{"formula": "B2CaRh3", "sg": "P6/mmm, #191", "xc": "DFT (r2SCAN)", "electron-phonon resistivity at 300 K [μΩ·cm]": 9.3}
{"formula": "CuHfSn", "sg": "P63mc, #186", "xc": "DFT (r2SCAN)", "electron-phonon resistivity at 300 K [μΩ·cm]": 32.0}
{"formula": "CaSn", "sg": "Cmcm, #63", "xc": "DFT (r2SCAN)", "electron-phonon resistivity at 300 K [μΩ·cm]": 39.0}
{"formula": "HfTa2", "sg": "P63/mmc, #194", "xc": "DFT (r2SCAN)", "electron-phonon resistivity at 300 K [μΩ·cm]": 130.0}
{"formula": "PdPt2Zn3", "sg": "P4/mmm", "xc": "DFT (r2SCAN)", "electron-phonon resistivity at 300 K [μΩ·cm]": 3.5}
{"formula": "Ge2Ni3", "sg": "Pmma, #51", "xc": "DFT (r2SCAN)", "electron-phonon resistivity at 300 K [μΩ·cm]": 25.0}
{"formula": "C2Cl5Pr4", "sg": "Immm, #71", "xc": "DFT (r2SCAN)", "electron-phonon resistivity at 300 K [μΩ·cm]": 150.0}
{"formula": "Ag2Si2Sm", "sg": "I4/mmm, #139", "xc": "DFT (r2SCAN)", "electron-phonon resistivity at 300 K [μΩ·cm]": 12.0}
{"formula": "CaCoIrSi2", "sg": "I-4m2, #119", "xc": "PBEsol+SOC", "electron-phonon resistivity at 300 K [μΩ·cm]": 13.0}
{"formula": "AsBiHf4P2", "sg": "P-6m2, #187", "xc": "PBEsol+SOC", "electron-phonon resistivity at 300 K [μΩ·cm]": 43.0}
{"formula": "ThCr2Si2-type Co2ScSi2", "xc": "DFT (r2SCAN)", "electron-phonon resistivity at 300 K [μΩ·cm]": 14.0}
{"formula": "Ir5Sn7", "sg": "I4mm", "xc": "DFT (r2SCAN)", "electron-phonon resistivity at 300 K [μΩ·cm]": 64.0}
{"formula": "Ni2Ta", "sg": "I4/mmm, #139", "xc": "PBEsol+SOC", "electron-phonon resistivity at 300 K [μΩ·cm]": 19.0}
{"formula": "GeRhZr", "sg": "Pnma, #62", "xc": "DFT (r2SCAN)", "electron-phonon resistivity at 300 K [μΩ·cm]": 80.0}
{"formula": "ScMn2Si2", "sg": "I4/mmm", "xc": "DFT-PBEsol", "electron-phonon resistivity at 300 K [μΩ·cm]": 31.0}
{"formula": "CoNNi2Zn", "sg": "P4/mmm, #123", "xc": "DFT-PBEsol", "electron-phonon resistivity at 300 K [μΩ·cm]": 47.0}